Computed values

1. Cr2Rh3 in I4/mmm, shear strain of +2.25% between the [110] and [001] directions: PBEsol+DMFT largest lasting moment of a d shell in the paramagnet 0.664 μB, largest instantaneous moment of a d shell 2.215 μB, mass enhancement of the quasiparticles 1.496
2. V2TeSe6 in P-31m: PBEsol+DMFT largest lasting moment of a d shell in the paramagnet 1.465 μB, largest instantaneous moment of a d shell 2.167 μB, mass enhancement of the quasiparticles 2.567
3. Co2Pt2NiAl5 in Amm2: PBEsol+DMFT largest lasting moment of a d shell in the paramagnet 0.319 μB, largest instantaneous moment of a d shell 1.352 μB, mass enhancement of the quasiparticles 1.386
4. MoS2 in P-6m2: PBEsol+DMFT largest lasting moment of a d shell in the paramagnet 0.017 μB, largest instantaneous moment of a d shell 1.725 μB
5. Ti3Sn in Pm-3m, shear strain of +3.38% between the [110] and [001] directions: PBEsol+DMFT largest lasting moment of a d shell in the paramagnet 0.382 μB, largest instantaneous moment of a d shell 1.700 μB, mass enhancement of the quasiparticles 1.358
6. KLaFeCl6 in P312: PBEsol+DMFT largest lasting moment of a d shell in the paramagnet 3.878 μB, largest instantaneous moment of a d shell 3.894 μB
7. NiCo4Ge2 in R-3m, +0.75% biaxial strain in the (0001) plane: PBEsol+DMFT largest lasting moment of a d shell in the paramagnet 0.323 μB, largest instantaneous moment of a d shell 1.429 μB, mass enhancement of the quasiparticles 1.685
8. CaCdTi4O8 in Amm2: PBEsol+DMFT largest lasting moment of a d shell in the paramagnet 0.270 μB, largest instantaneous moment of a d shell 1.359 μB, mass enhancement of the quasiparticles 1.455
9. Ca4Co3Ir3Pb2 in R-3m, +3% equibiaxial strain in (0001), other strain components zero: PBEsol+DMFT largest lasting moment of a d shell in the paramagnet 1.405 μB, largest instantaneous moment of a d shell 1.767 μB, mass enhancement of the quasiparticles 5.325
10. MoS3 in Cmcm: PBEsol+DMFT largest lasting moment of a d shell in the paramagnet 0.076 μB, largest instantaneous moment of a d shell 1.754 μB, mass enhancement of the quasiparticles 1.051
11. FeCN2 in Cmcm: PBEsol+DMFT largest lasting moment of a d shell in the paramagnet 3.685 μB, largest instantaneous moment of a d shell 3.733 μB
12. Ca5CrSe6 in C2/m: PBEsol+DMFT largest lasting moment of a d shell in the paramagnet 4.044 μB, largest instantaneous moment of a d shell 4.113 μB
13. FeB2 in P6/mmm: PBEsol+DMFT largest lasting moment of a d shell in the paramagnet 0.411 μB, largest instantaneous moment of a d shell 1.696 μB, mass enhancement of the quasiparticles 1.493
14. FeNi5 in P-62m: PBEsol+DMFT largest lasting moment of a d shell in the paramagnet 2.515 μB, largest instantaneous moment of a d shell 2.750 μB
15. LaCo6As2 in P4/mmm: PBEsol+DMFT largest lasting moment of a d shell in the paramagnet 1.325 μB, largest instantaneous moment of a d shell 1.785 μB, mass enhancement of the quasiparticles 2.728
16. Mo2Rh3Co3 in Amm2: PBEsol+DMFT largest lasting moment of a d shell in the paramagnet 0.341 μB, largest instantaneous moment of a d shell 1.785 μB, mass enhancement of the quasiparticles 1.486
17. Zr3V2Se10 in C2/m: PBEsol+DMFT largest lasting moment of a d shell in the paramagnet 1.194 μB, largest instantaneous moment of a d shell 2.043 μB, mass enhancement of the quasiparticles 2.126
18. Fe3Ni5 in P4/mmm: PBEsol+DMFT largest lasting moment of a d shell in the paramagnet 2.247 μB, largest instantaneous moment of a d shell 2.597 μB
19. MnBSbO in Pmc21: PBEsol+DMFT largest lasting moment of a d shell in the paramagnet 4.465 μB, largest instantaneous moment of a d shell 4.529 μB
20. HfTiFe4 in P-3m1: PBEsol+DMFT largest lasting moment of a d shell in the paramagnet 0.884 μB, largest instantaneous moment of a d shell 2.012 μB, mass enhancement of the quasiparticles 2.031
21. BaAu3Ni2 in P6/mmm: PBEsol+DMFT largest lasting moment of a d shell in the paramagnet 0.293 μB, largest instantaneous moment of a d shell 0.969 μB, mass enhancement of the quasiparticles 2.033
22. Ag2Cu2O3 in I41/amd: PBEsol+DMFT largest lasting moment of a d shell in the paramagnet 0.827 μB, largest instantaneous moment of a d shell 0.939 μB
23. Zr3NbAl2N2 in P3m1: PBEsol+DMFT largest lasting moment of a d shell in the paramagnet 0.095 μB, largest instantaneous moment of a d shell 1.700 μB, mass enhancement of the quasiparticles 1.031
24. Co4ZnGaN2 in P-6m2: PBEsol+DMFT largest lasting moment of a d shell in the paramagnet 0.136 μB, largest instantaneous moment of a d shell 1.451 μB, mass enhancement of the quasiparticles 1.349